DFT results

Formula & Case & Method & Remark & Result \\
\hline
clean (0001) facet of Ru & reaction [C4H7O]* + Hf(NEtMe)4 → NEtMe* + [C4H7O]Hf(NEtMe)3* (Hf(NEtMe)4 = tetrakis(ethylmethylamido)hafnium) at a full inhibitor layer of butanal (bound by butanal → C4H7O* + ½ H2; 3.8 per nm²), less one molecule per cell,, cell footprint 1.57 nm², gas pressure set to 10 Pa & transition-state theory on optB88-vdW//r2SCAN+rVV10 & not checked against measurements; the product can fall back, so it assumes a further step that takes 1 s; with estimated vibrations & log10 of the site-normalized net reaction rate in s⁻¹ at 150 °C, with competing channels neglected -3.8; log10 of the site-normalized net reaction rate in s⁻¹ at 250 °C, with competing channels neglected -4.6; log10 of the site-normalized net reaction rate in s⁻¹ at 350 °C, with competing channels neglected -6.8 \\
methyl-terminated amorphous SiO₂ with residual OH (2.8 Si-CH₃ and 1.4 OH per nm²), a model of SiOCH & reaction O-H* + Ru(tmm)(CO)3 → O-Ru(CO)3(tmm·H)* (Ru(tmm)(CO)3 = tricarbonyl(trimethylenemethane)ruthenium) at a full inhibitor layer of (dimethylamino)dimethyl(octyl)silane (bound by SiMe2(nOct)(NMe2) + H* → SiC10H23* + C2H7N; 0.7 per nm²), cell footprint 1.45 nm², gas pressure set to 10 Pa & transition-state theory on optB88-vdW//r2SCAN+rVV10 & not checked against measurements; one patch of a glass that a learned potential made; the product can fall back, so it assumes a further step that takes 1 s; the slab may have a lower form; with estimated vibrations & log10 of the site-normalized net reaction rate in s⁻¹ at 150 °C, with competing channels neglected -27.7; log10 of the site-normalized net reaction rate in s⁻¹ at 250 °C, with competing channels neglected -25.1; log10 of the site-normalized net reaction rate in s⁻¹ at 350 °C, with competing channels neglected -23.3 \\
amorphous Si₂N₂O slab bearing NH₂ (1.7 nm⁻²), OH (3.4 nm⁻²) and NH (3.4 nm⁻²) & reaction NH2* + BuSH → SBu* + NH3 (BuSH = butanethiol), cell footprint 1.18 nm², gas pressure set to 10 Pa & transition-state theory on HSE06-D3(BJ)//r2SCAN+rVV10 & r2SCAN+rVV10 missed its lab check on sticking probabilities; its edge-sharing tetrahedra may be unusually reactive; one patch of a glass that a learned potential made; the slab has a lower form & log10 of the site-normalized net reaction rate in s⁻¹ at 150 °C, with competing channels neglected -7.2; log10 of the site-normalized net reaction rate in s⁻¹ at 250 °C, with competing channels neglected -6.1; log10 of the site-normalized net reaction rate in s⁻¹ at 350 °C, with competing channels neglected -5.4; log10 of the site-normalized net reaction rate in s⁻¹ at 450 °C, with competing channels neglected -4.8 \\
clean (0001) facet of Co & reaction MoCl5 → MoCl4* + Cl* at a full inhibitor layer of acetic acid (bound by AcOH → C2H3O2* + ½ H2; 6.8 per nm²), cell footprint 1.47 nm², gas pressure set to 10 Pa & transition-state theory on r2SCAN+rVV10 & not checked against measurements; a product has no bond to the surface, and might desorb; each molecule is taken to wait as the bound ion; from a constrained structure, not a true saddle; the adsorbed precursor is ionized, so this holds only at about one per cell; the inhibitors move aside, over an unknown barrier; the product can fall back, so it assumes a further step that takes 1 s; with estimated vibrations & log10 of the site-normalized net reaction rate in s⁻¹ at 250 °C, with competing channels neglected -4.3; log10 of the site-normalized net reaction rate in s⁻¹ at 400 °C, with competing channels neglected -4.1; log10 of the site-normalized net reaction rate in s⁻¹ at 550 °C, with competing channels neglected -5.8 \\
clean (110) facet of W & reaction HfCp(NMe2)3 → C11H22HfN3* + H* (by C-H scission; HfCp(NMe2)3 = (cyclopentadienyl)tris(dimethylamido)hafnium) at a full inhibitor layer of 1,2,4-triazole (bound by triazole → C2H3N3*; 2.7 per nm²), cell footprint 1.48 nm², gas pressure set to 10 Pa & transition-state theory on optB88-vdW//r2SCAN+rVV10 & not checked against measurements; a product has no bond to the surface, and might desorb; assumes that the H is carried off; with estimated vibrations & log10 of the site-normalized net reaction rate in s⁻¹ at 150 °C, with competing channels neglected -1.1; log10 of the site-normalized net reaction rate in s⁻¹ at 250 °C, with competing channels neglected -2.0; log10 of the site-normalized net reaction rate in s⁻¹ at 350 °C, with competing channels neglected -2.8 \\
clean (111) facet of Cu & reaction AlMe2(OiPr) → AlMe(OiPr)* + Me* (AlMe2(OiPr) = isopropoxodimethylaluminium) at a full inhibitor layer of acetic acid (bound by AcOH → C2H3O2* + ½ H2; 6.7 per nm²), cell footprint 1.48 nm², gas pressure set to 10 Pa & transition-state theory on optB88-vdW//r2SCAN+rVV10 & not checked against measurements; a higher saddle may lie on the way; an unconfirmed saddle; the inhibitors move aside, over an unknown barrier; with estimated vibrations & log10 of the site-normalized net reaction rate in s⁻¹ at 150 °C, with competing channels neglected -8.0; log10 of the site-normalized net reaction rate in s⁻¹ at 250 °C, with competing channels neglected -6.8; log10 of the site-normalized net reaction rate in s⁻¹ at 350 °C, with competing channels neglected -6.0 \\
clean (110) facet of Mo & reaction Ru(tmm)(CO)3 → Ru(tmm)(CO)2* + CO* (Ru(tmm)(CO)3 = tricarbonyl(trimethylenemethane)ruthenium) at a full inhibitor layer of trimethoxy(propyl)silane (bound by Si(nPr)(OMe)3 → SiC5H13O2* + CH2O* + ½ H2; 2.0 per nm²), cell footprint 1.54 nm², gas pressure set to 10 Pa & transition-state theory on rev-vdW-DF2//r2SCAN+rVV10 & not checked against measurements; from a constrained structure, not a true saddle; the inhibitors move aside, over an unknown barrier; the product can fall back, so it assumes a further step that takes 1 s; the top may be a constrained point on the way into the layer; with estimated vibrations & log10 of the site-normalized net reaction rate in s⁻¹ at 150 °C, with competing channels neglected -8.7; log10 of the site-normalized net reaction rate in s⁻¹ at 250 °C, with competing channels neglected -9.0; log10 of the site-normalized net reaction rate in s⁻¹ at 350 °C, with competing channels neglected -10.0 \\
amorphous Si₃N₄ with surface densities of 4.3 NH₂ and 4.3 NH per nm² & reaction [C5H7O2]* + Ti(NMe2)4 → NMe2* + [C5H7O2]Ti(NMe2)3 (Ti(NMe2)4 = tetrakis(dimethylamido)titanium) at a full inhibitor layer of acetylacetone (enol) (bound by Hacac + NH2* → C5H7O2* + NH3; 3.4 per nm²), cell footprint 1.16 nm², gas pressure set to 10 Pa & transition-state theory on r2SCAN+rVV10 & not checked against measurements; from a constrained structure, not a true saddle; its edge-sharing tetrahedra may be unusually reactive; one patch of a glass that a learned potential made; the final products' energy is unknown; the slab has a lower form; with estimated vibrations & log10 of the site-normalized net reaction rate in s⁻¹ at 150 °C, with competing channels neglected -59.4; log10 of the site-normalized net reaction rate in s⁻¹ at 250 °C, with competing channels neglected -48.8; log10 of the site-normalized net reaction rate in s⁻¹ at 350 °C, with competing channels neglected -41.6 \\
amorphous Al₂O₃ film surface with an areal OH density of 7.2/nm² & reaction O-[C4H12NSi]* + MoOCl4 → O-MoCl4(O[C4H12NSi])* at a full inhibitor layer of bis(dimethylamino)dimethylsilane (bound by SiMe2(NMe2)2 + H* → SiC4H12N* + C2H7N; 1.8 per nm²), cell footprint 1.11 nm², gas pressure set to 10 Pa & transition-state theory on rev-vdW-DF2//r2SCAN+rVV10 & not checked against measurements; from a constrained structure, not a true saddle; one patch of a glass that a learned potential made; the product can fall back, so it assumes a further step that takes 1 s; the slab has a lower form; with estimated vibrations & log10 of the site-normalized net reaction rate in s⁻¹ at 250 °C, with competing channels neglected -8.8; log10 of the site-normalized net reaction rate in s⁻¹ at 400 °C, with competing channels neglected -8.6; log10 of the site-normalized net reaction rate in s⁻¹ at 550 °C, with competing channels neglected -9.5 \\
amorphous HfO₂ film surface with an areal OH density of 6.7/nm² & reaction C3H9OSi* + H2O → C3H10OSi + OH* at a full inhibitor layer of methoxytrimethylsilane (bound by SiMe3(OMe) + H* → SiC3H9* + CH4O; 2.5 per nm²), cell footprint 1.19 nm², gas pressure set to 10 Pa & transition-state theory on HSE06-D3(BJ)//r2SCAN+rVV10 & r2SCAN+rVV10 missed its lab check on layers' densities and losses; one patch of a glass that a learned potential made & log10 of the site-normalized net reaction rate in s⁻¹ at 150 °C, with competing channels neglected -1.7; log10 of the site-normalized net reaction rate in s⁻¹ at 250 °C, with competing channels neglected -1.3; log10 of the site-normalized net reaction rate in s⁻¹ at 350 °C, with competing channels neglected -1.1; log10 of the site-normalized net reaction rate in s⁻¹ at 450 °C, with competing channels neglected -0.8 \\
hydroxylated m-ZrO₂(-111) with 4.5 bridging OH/nm² & reaction O-H* + Zr(NMe2)4 → O-Zr(NMe2)3* + HNMe2 (Zr(NMe2)4 = tetrakis(dimethylamido)zirconium) at a full inhibitor layer of bis(dimethylamino)dimethylsilane (bound by SiMe2(NMe2)2 + H* → SiC4H12N* + C2H7N; 2.3 per nm²), cell footprint 1.33 nm², gas pressure set to 10 Pa & transition-state theory on HSE06-D3(BJ)//r2SCAN+rVV10 & not checked against measurements; from a constrained structure, not a true saddle; the final products' energy is unknown; the reference layer relaxed to a lower form; with estimated vibrations & log10 of the site-normalized net reaction rate in s⁻¹ at 150 °C, with competing channels neglected -63.9; log10 of the site-normalized net reaction rate in s⁻¹ at 250 °C, with competing channels neglected -53.3; log10 of the site-normalized net reaction rate in s⁻¹ at 350 °C, with competing channels neglected -46.1 \\
amorphous MoO₃ slab with a surface OH density of 4.1 per nm², modeling the native oxide on molybdenum & reaction O-H* + MoCl5 → O-MoCl4* + HCl at a full inhibitor layer of ethanol (bound by EtOH + OH* → C2H5O* + H2O; 3.4 per nm²), less one molecule per cell,, cell footprint 1.46 nm², gas pressure set to 10 Pa & transition-state theory on rev-vdW-DF2//r2SCAN+rVV10 & not checked against measurements; a structure isn't fully relaxed; from a constrained structure, not a true saddle; its electronic state is in doubt; one patch of a glass that a learned potential made; the separated products may be too high; the top may be a constrained point on the way into the layer; with estimated vibrations & log10 of the site-normalized net reaction rate in s⁻¹ at 250 °C, with competing channels neglected 4.1; log10 of the site-normalized net reaction rate in s⁻¹ at 400 °C, with competing channels neglected 3.8; log10 of the site-normalized net reaction rate in s⁻¹ at 550 °C, with competing channels neglected 3.2 \\
Cu2O(100) with 5.6 bridging OH per nm² (a model of copper's native oxide), carrying the product of O-H* + Ru(PhEt)(Et-chd) → O-Ru(PhEt)(Et-chd·H)* & reaction Ru(PhEt)(Et-chd·H)* + H2 → RuH(PhEt)* + Et-chd·H2, cell footprint 1.43 nm², gas pressure set to 10 Pa & transition-state theory on HSE06-D3(BJ)//r2SCAN+rVV10 & not checked against measurements; a lower path may exist; a spin crossing wasn't calculated; an unconfirmed saddle; its electronic state is in doubt; the path was followed in a higher electronic state; the saddle may be that of another motion; with estimated vibrations & log10 of the site-normalized net reaction rate in s⁻¹ at 150 °C, with competing channels neglected -7.3; log10 of the site-normalized net reaction rate in s⁻¹ at 250 °C, with competing channels neglected -5.2; log10 of the site-normalized net reaction rate in s⁻¹ at 350 °C, with competing channels neglected -3.7; log10 of the site-normalized net reaction rate in s⁻¹ at 450 °C, with competing channels neglected -2.6 \\
H/4H-SiC(0001) (one H on every first-layer Si) & reaction Si-H* + SiMe3(NMe2) → Si-NMe2* + SiHMe3 (SiMe3(NMe2) = (dimethylamino)trimethylsilane), cell footprint 0.98 nm², gas pressure set to 10 Pa & transition-state theory on optB88-vdW//r2SCAN+rVV10 & r2SCAN+rVV10 missed its lab check on sticking probabilities; on the hexagonally stacked one of this polytype's two terraces; with estimated vibrations & log10 of the site-normalized net reaction rate in s⁻¹ at 150 °C, with competing channels neglected -38.6; log10 of the site-normalized net reaction rate in s⁻¹ at 250 °C, with competing channels neglected -31.7; log10 of the site-normalized net reaction rate in s⁻¹ at 350 °C, with competing channels neglected -27.0; log10 of the site-normalized net reaction rate in s⁻¹ at 450 °C, with competing channels neglected -23.6 \\
clean TiN (100) facet & reaction toluidine → C7H8N* + H* (by N-H scission, with the H going to the surface's N; toluidine = p-toluidine), cell footprint 1.16 nm², gas pressure set to 10 Pa & transition-state theory on r2SCAN+rVV10 & this method missed its lab check on sticking probabilities; the product can fall back, so it assumes a further step that takes 1 s; with estimated vibrations & log10 of the site-normalized net reaction rate in s⁻¹ at 150 °C, with competing channels neglected -7.3; log10 of the site-normalized net reaction rate in s⁻¹ at 250 °C, with competing channels neglected -6.4; log10 of the site-normalized net reaction rate in s⁻¹ at 350 °C, with competing channels neglected -7.5; log10 of the site-normalized net reaction rate in s⁻¹ at 450 °C, with competing channels neglected -8.4 \\
amorphous Ta₂O₅ film surface with an areal OH density of 4.7/nm² & reaction Ru(chd)(CO)3 → Ru(chd)(CO)2* + CO (Ru(chd)(CO)3 = tricarbonyl(1,3-cyclohexadiene)ruthenium), cell footprint 1.27 nm², gas pressure set to 10 Pa & transition-state theory on r2SCAN+rVV10 & this method missed its lab check on sticking probabilities; a lower path may exist; one patch of a glass that a learned potential made; the slab has a lower form & log10 of the site-normalized net reaction rate in s⁻¹ at 150 °C, with competing channels neglected -8.1; log10 of the site-normalized net reaction rate in s⁻¹ at 250 °C, with competing channels neglected -6.8; log10 of the site-normalized net reaction rate in s⁻¹ at 350 °C, with competing channels neglected -5.9; log10 of the site-normalized net reaction rate in s⁻¹ at 450 °C, with competing channels neglected -5.3 \\
amorphous TiO₂ film surface with an areal OH density of 4.1/nm² & reaction O-H* + RuCpEt(CO)2 → O-Ru(C5H5)(CO)2* + C2H6 (RuCpEt(CO)2 = dicarbonyl(cyclopentadienyl)(ethyl)ruthenium), cell footprint 1.46 nm², gas pressure set to 10 Pa & transition-state theory on optB88-vdW//r2SCAN+rVV10 & r2SCAN+rVV10 missed its lab check on sticking probabilities; one patch of a glass that a learned potential made & log10 of the site-normalized net reaction rate in s⁻¹ at 150 °C, with competing channels neglected -0.1; log10 of the site-normalized net reaction rate in s⁻¹ at 250 °C, with competing channels neglected -0.4; log10 of the site-normalized net reaction rate in s⁻¹ at 350 °C, with competing channels neglected -0.6; log10 of the site-normalized net reaction rate in s⁻¹ at 450 °C, with competing channels neglected -0.7 \\